{"compound": "La2Co2NiPt", "space_group": "Pmna", "system": "2 + 2 superlattice", "method": "PET-OMat-S (machine-learned potential)", "ΔHf [eV per atom]": -0.4}
{"compound": "VAu2", "space_group": "C2/m", "method": "r2SCAN", "ΔHf [eV per atom]": 0.0}
{"compound": "RhAuCd2In2", "space_group": "P4mm", "system": "1 + 1 superlattice", "method": "r2SCAN+SOC", "ΔHf [eV per atom]": -0.2}
{"compound": "YNi2Si2", "space_group": "P4/nmm", "method": "r2SCAN", "ΔHf [eV per atom]": -0.9}
{"compound": "SrCaAu2Bi2", "space_group": "P3m1", "system": "SL with (m, n) = (1, 1)", "method": "HSE06", "remark": "doubtful: it includes the strain energy of another functional's geometry", "ΔHf [eV per atom]": -0.8}
{"compound": "ZrTiPd4", "space_group": "Cmmm", "method": "r2SCAN", "ΔHf [eV per atom]": -0.7}
{"compound": "Pb2Mg2Sn2Te3Se3", "space_group": "Pc", "system": "SL with (m, n) = (2, 2)", "method": "r2SCAN", "remark": "doubtful: it includes the strain energy of another functional's geometry", "ΔHf [eV per atom]": -0.7}
{"compound": "TaNb3Ni4", "space_group": "I4mm", "method": "N12", "remark": "doubtful: it includes the strain energy of another functional's geometry", "ΔHf [eV per atom]": -0.2}
{"compound": "TaNb2In", "space_group": "P2/m", "system": "SL with (m, n) = (1, 1)", "method": "PBEsol", "ΔHf [eV per atom]": 0.2}
{"compound": "MoPt3", "space_group": "Pm-3m", "method": "PBEsol", "ΔHf [eV per atom]": -0.1}
{"compound": "Sc4Zn2SeS", "space_group": "Amm2", "system": "SL with (m, n) = (1, 1)", "method": "PBEsol", "ΔHf [eV per atom]": -1.1}
{"compound": "MgIr2CoC", "space_group": "P4/mmm", "method": "LDA", "ΔHf [eV per atom]": -0.1}
{"compound": "FeRuP2", "space_group": "Imm2", "method": "RPA@PBEsol", "remark": "doubtful: it includes the strain energy of another functional's geometry", "ΔHf [eV per atom]": -0.2}
{"compound": "Sr2Fe2BiAsN", "space_group": "Cm", "system": "SL with (m, n) = (1, 1)", "method": "LDA", "remark": "not the ground state; doubtful", "ΔHf [eV per atom]": -0.7}
{"compound": "Lu3PbC", "space_group": "Pm-3m", "method": "mBEEF", "remark": "doubtful: it includes the strain energy of another functional's geometry", "ΔHf [eV per atom]": -0.6}
{"compound": "PdCu4Au2", "space_group": "P-4m2", "method": "r2SCAN", "ΔHf [eV per atom]": 0.0}
{"compound": "BAl2PSb2", "space_group": "Imm2", "method": "r2SCAN", "ΔHf [eV per atom]": 0.0}
{"compound": "CdNiSn2N4", "space_group": "I-4", "system": "SL with (m, n) = (1, 1)", "method": "SevenNet-l3i5 (machine-learned potential)", "ΔHf [eV per atom]": 0.3}
{"compound": "delafossite AgAlO2", "space_group": "R-3m", "method": "BLYP", "remark": "doubtful: it includes the strain energy of another functional's geometry", "ΔHf [eV per atom]": -2.2}
{"compound": "scheelite calcium tungsten oxide", "method": "SCAN", "remark": "doubtful: it includes the strain energy of another functional's geometry", "ΔHf [eV per atom]": -2.9, "expt.": "formation enthalpy = -392.5 kcal/mol (298 K)"}
{"compound": "LiCo2Si", "space_group": "Fm-3m", "method": "r2SCAN+rVV10", "ΔHf [eV per atom]": -0.3}
{"compound": "La4MgAgPb2", "space_group": "P4/mmm", "system": "SL with (m, n) = (1, 1)", "method": "PET-MAD-S 1.6 (machine-learned potential)", "ΔHf [eV per atom]": -0.5}
{"compound": "alpha′-Ag3In", "space_group": "Pm-3m", "method": "r2SCAN", "ΔHf [eV per atom]": 0.0}
{"compound": "Ta6AlGa", "space_group": "C2/m", "system": "2 + 2 superlattice", "method": "r2SCAN", "ΔHf [eV per atom]": -0.2}
{"compound": "SrCu3Si", "space_group": "P4/nmm", "method": "SevenNet-0 (machine-learned potential)", "ΔHf [eV per atom]": -0.3}
{"compound": "Y2SnGe", "space_group": "Amm2", "system": "SL with (m, n) = (1, 1)", "method": "MACE-MPA-0 (machine-learned potential)", "ΔHf [eV per atom]": -0.8}
{"compound": "Hf4C2TeSe", "space_group": "R3m", "system": "SL with (m, n) = (1, 1)", "method": "MACE-MPA-0 (machine-learned potential)", "ΔHf [eV per atom]": -1.0}
{"compound": "Ti2Ni", "space_group": "I4/mmm", "method": "r2SCAN", "ΔHf [eV per atom]": -0.3, "expt.": "Ti2Ni (Fd-3m): formation enthalpy = -83.68 kJ/mol (298 K)"}
{"compound": "BaLiCuO2", "space_group": "P-4m2", "system": "SL with (m, n) = (2, 2)", "method": "HSE06", "ΔHf [eV per atom]": -1.7}
{"compound": "VPd2", "space_group": "Immm", "method": "SevenNet-l3i5 (machine-learned potential)", "ΔHf [eV per atom]": -0.3}
{"compound": "Rh2PtTi4", "space_group": "R-3m", "method": "LDA", "remark": "doubtful: it includes the strain energy of another functional's geometry", "ΔHf [eV per atom]": -0.6}
{"compound": "ZrRh", "space_group": "Cmmm", "method": "PBEsol", "ΔHf [eV per atom]": -0.8}